Computed values

With r²SCAN, we obtain for S_Al substitution at the (112)[1-10] STGB in θ-CuAl2 (1.21 solute atoms per nm²) (remark: not checked against measurements; may include another fault beside the boundary; a lower structure may exist) a most-stable-site segregation energy, bulk CuAl2 same-site reference, negative when bound of -0.43 eV.